First-principles data

r²SCAN on r²SCAN+rVV10 geometries run on bare Ru(0001), Cl atom (bonded to Hf) of intact adsorbed HfCl4, coverage 0.99 per nm² finished: Q_Bader of Cl (ground state) = -0.62 e, q_Bader(Cl) with the core hole (hole charge included) = 0.04 e, adsorbate's uptake of Bader electrons in response to core ionisation (overstates the charge transfer) = 0.65
r²SCAN on r²SCAN+rVV10 geometries run on non-crystalline SiO2 carrying 4.1 Si-CH3 terminations per nm² of surface, Cl atom (bonded to C of the surface) of reacted Cl2 (split into CH3Cl (with CH3 from the slab, with no bond to the surface) and Cl (on Si)), θ = 0.69 nm⁻² (remark: one small patch, and a learned potential made the glass; other products may be lower) finished: Q_Bader of Cl (ground state) = -0.30 e, q_Bader(Cl) with the core hole (hole charge included) = 0.27 e, adsorbate's uptake of Bader electrons in response to core ionisation (overstates the charge transfer) = 0.42
r²SCAN on r²SCAN+rVV10 geometries run on a-Al2O3 (7.2 OH/nm²), Cl atom (in HCl, which has no bond to the surface; bonded to H) of reacted PCl3 (split into Cl2P (on O) and HCl (with H from the slab, with no bond to the surface)), θ = 0.90 nm⁻² (remark: one small patch, and a learned potential made the glass; the surface is metastable, as it has a lower form; other products may be lower) finished: Q_Bader of Cl (ground state) = -0.39 e, q_Bader(Cl) with the core hole (hole charge included) = 0.22 e, adsorbate's uptake of Bader electrons in response to core ionisation (overstates the charge transfer) = 0.09
r²SCAN on r²SCAN+rVV10 geometries run on clean RuAl(110), Cl atom (bonded to Al and 2 Ru of the surface; one of 2 alike) of reacted InCl3 (split into ClIn (on Ru) and 2 × Cl (on Al and Ru)), θ = 1.00 nm⁻² (remark: other products may be lower) finished: Q_Bader of Cl (ground state) = -0.64 e, q_Bader(Cl) with the core hole (hole charge included) = -0.11 e, adsorbate's uptake of Bader electrons in response to core ionisation (overstates the charge transfer) = 0.59
r²SCAN on r²SCAN+rVV10 geometries run on hydroxylated monoclinic HfO2(-111), with 2.3 terminal OH and 2.3 bridging OH per nm², Cl atom (in Cl5Si2; bonded to Si, and to Hf of the surface; one of 2 alike) of the adsorbed product of the step O-H* + Si2Cl6 → O-Si(SiCl3)Cl2* + HCl (SiCl3 = trichlorosilyl), coverage 0.76 per nm² (remark: the product may have lower forms) finished: Q_Bader of Cl (ground state) = -0.72 e, q_Bader(Cl) with the core hole (hole charge included) = -0.02 e, adsorbate's uptake of Bader electrons in response to core ionisation (overstates the charge transfer) = 0.19, spread of the Cl 2p3/2 initial-state shifts across like atoms (highest minus lowest) = 0.20 eV
r²SCAN on r²SCAN+rVV10 geometries run on Si(111), with one OH on each top Si atom, Cl atom (in ClMoO2; bonded to Mo) of the adsorbed product of the step O-H* + MoO2Cl2 → O-MoO2Cl* + HCl, coverage 0.87 per nm² (remark: an idealized termination; the product may have lower forms; less sure, as electrons probably drifted into a level that the hole pulls down) finished: q_Bader(Cl) with the core hole (hole charge included) = 0.13 e, adsorbate's uptake of Bader electrons in response to core ionisation (overstates the charge transfer) = 0.45
r²SCAN on r²SCAN+rVV10 geometries run on half-monolayer (2×1) phase of O in triply coordinated sites on Mo(110), Cl atom (in Cl4Ta; bonded to Ta, and to Mo of the surface) of reacted TaCl5 (split into Cl4Ta (on Mo and O) and Cl (on Mo)), θ = 0.89 nm⁻² (remark: other products may be lower) finished: Q_Bader of Cl (ground state) = -0.56 e, q_Bader(Cl) with the core hole (hole charge included) = -0.01 e, adsorbate's uptake of Bader electrons in response to core ionisation (overstates the charge transfer) = 0.63
r²SCAN on r²SCAN+rVV10 geometries run on clean AlN(10-10), Cl atom (in AlCl2; bonded to Al) of reacted AlCl3 (split into AlCl2 (on Al and N) and Cl (on Al)), θ = 1.08 nm⁻² (remark: other products may be lower) finished: Q_Bader of Cl (ground state) = -0.82 e, q_Bader(Cl) with the core hole (hole charge included) = -0.02 e, adsorbate's uptake of Bader electrons in response to core ionisation (overstates the charge transfer) = 0.18